formula & system & method & remark & Ru 3d5/2 binding energy (referenced to the Fermi level, calibrated to one measured line) [eV] & Ru 3d5/2 BE shift from the substrate signal [eV] \\
\hline
bare Ru(0001) surface & surface Ru atom (bonded to H and 9 Ru; level with the adsorbate-free surface's top heavy atom; one of 4 alike) beside reacted Si2H6 (split into H2Si2 (on Ru) and 4 × H (on Ru)), θ = 0.99 nm⁻² & RPBE ΔSCF on r2SCAN+rVV10 geometries & its lab check passed, but had no case like this; other products may be lower & 279.69 & -0.30 \\